DFT results

Ru(0001) slab with an ordered (2×2) overlayer of O adatoms in threefold hcp positions (¼ monolayer), I atom (bonded to 3 Ru of the surface; one of 3 alike) of reacted SiI4 (split into ISi (on O and Ru) and 3 × I (on Ru)), surface coverage 0.99 nm⁻² by r²SCAN ΔSCF on r²SCAN+rVV10 geometries (remark: its lab check passed, but had no case like this; other products may be lower) => I 3d5/2 core-level binding energy (CLBE, Fermi-level reference, aligned to one measured peak) 619.67 eV
amorphous Si3N4 with 4.3 NH2 and 4.3 NH per nm², I atom (bonded to Hf; one of 4 alike) of intact adsorbed HfI4, coverage 0.86 per nm² by HSE06 ΔSCF on r²SCAN+rVV10 geometries (remark: its lab check passed, but had no case like this; one small patch, and a learned potential made the glass; the surface is metastable, as it has a lower form; at best metastable, as a reacted form is lower) => I 3d5/2 XPS binding energy referred to the vacuum level of the surface before adsorption and calibrated to a single measured peak 623.00 eV
Ir(111), with a quarter layer of O in fcc hollows (2×2), I atom (bonded to H, and to Ir of the surface; donating an H bond to O) of intact adsorbed HI, coverage 0.98 per nm² by PBEsol ΔSCF on r²SCAN+rVV10 geometries (remark: its lab check passed, but had no case like this; at best metastable, as a reacted form is lower) => I 3d5/2 core-level binding energy (CLBE, Fermi-level reference, aligned to one measured peak) 620.59 eV
amorphous Al2O3 with a surface OH density of 7.2 nm⁻², I atom (no bond to the surface; accepting 3 H bonds from O) of reacted HI (split into I (with no bond to the surface) and H (on O)), surface coverage 0.90 nm⁻² by HSE06 ΔSCF on r²SCAN+rVV10 geometries (remark: its lab check passed, but had no case like this; one small patch, and a learned potential made the glass; the surface is metastable, as it has a lower form; other products may be lower) => I 3d5/2 XPS binding energy referred to the vacuum level of the surface before adsorption and calibrated to a single measured peak 623.97 eV
bare Cu(111) slab, I atom (bonded to Zr, and to Cu of the surface; one of 2 alike) of intact adsorbed ZrI4, surface coverage 1.14 nm⁻² by r²SCAN ΔSCF on r²SCAN+rVV10 geometries (remark: its lab check passed, but had no case like this) => I 3d5/2 core-level binding energy (CLBE, Fermi-level reference, aligned to one measured peak) 619.62 eV